Calculated properties

Calculations on a neutral P vacancy (VP) (site 2 of 6) in rhombohedral In6AlP6As [R3m, no. 160] (42-atom simulation cell, with respect to the elemental phases) with r2SCAN+D3(BJ) (remark: doubtful: it includes the strain energy of another functional's geometry) yield a defect formation energy of 2.90 eV.
With DFT-PBEsol, we obtain for a neutral Al vacancy (site 2 of 3) in InGaAl2P4 [P-4m2] (32-atom cell, from the pure elements) a defect formation energy of 3.54 eV.
With PET-OMAD-S (machine-learned potential), we obtain for a neutral Zr-on-Ti antisite defect (ZrTi) (site 2 of 2) in rhombohedral Ti2Zr2MoC5 [R3m, no. 160] (40-atom simulation cell, with respect to the elemental phases) a defect formation energy of -0.01 eV.
Calculations on neutral interstitial Sb (Sb(i)) in tetragonal In7AsSb6 [I-4m2, no. 119] (28-atom simulation cell, with respect to the elemental phases) with DFT (LDA) (remark: doubtful: it includes the strain energy of another functional's geometry) yield a defect formation energy of 2.06 eV.
Calculations on a neutral S vacancy (VS) (site 4 of 4) in monoclinic Sc5S7 [C2/m, no. 12] (36-atom supercell, Sc-rich conditions) with DFT (LDA) (remark: doubtful: it includes the strain energy of another functional's geometry) yield a defect formation energy of 0.46 eV.
With MACE-MPA-0 (machine-learned potential), we obtain for a neutral Mo vacancy (VMo) (site 1 of 3) in trigonal TaMo2N3 [P-31m, no. 162] (36-atom simulation cell, with respect to the elemental phases) a defect formation energy of 0.75 eV.
Calculations on a neutral Co-on-Hf antisite defect (CoHf) in cubic YHfCo4 [F-43m, no. 216] (24-atom simulation cell, with respect to the elemental phases) with DFT-r2SCAN yield a defect formation energy of 0.63 eV.
Calculations on a neutral Si vacancy (VSi) (site 8 of 12) in rhombohedral SnGeSi12 [R3m, no. 160] (56-atom simulation cell, with respect to the elemental phases) with MACE-MPA-0 (machine-learned potential) yield a defect formation energy of 2.51 eV.